DFT results

| formula | symmetry | theory | result |
|---|---|---|---|
| C10H18BF3NO3PS | P-1 | r²SCAN+rVV10 | per-atom electron population of the occupied P(3p) states 2.2; barycentre of the filled part of the P 3p band referenced to the valence band edge Ev -4.20 eV; per-atom electron population of the occupied O(2p) states 4.8; barycentre of the filled part of the O 2p band referenced to the valence band edge Ev -3.07 eV; per-atom electron population of the occupied N(2p) states 3.5; barycentre of the filled part of the N 2p band referenced to the valence band edge Ev -5.60 eV |
| PdPt7Ge2Bi2 | I4/mmm | r2SCAN | real dielectric function ε1(633 nm) -13; imaginary part of the dielectric function at 633 nm 20 |
| Ni6 Sb1 Y12 | Im-3 | r2SCAN | average Bader charge of Ni -1.91 e; average Bader charge of Sb -2.15 e |
| Au3 Mg2 Zr3 | P6_3/mcm | r2SCAN | 400–700 nm absorption cross section per volume of a sphere in water in the small-particle limit 17 μm²/μm³; 700–1350 nm absorption cross section per volume of a sphere in water in the small-particle limit 4.0 μm²/μm³ |